{"formula": "CaZnGe", "sg": "P6₃/mmc", "xc": "r2SCAN", "ρ [g/cc]": 4.50, "energy relative to competing phases [meV/atom]": 28, "atomisation energy per atom [eV atom⁻¹]": 3.07, "DOS at the Fermi level [per eV per atom]": 0.23}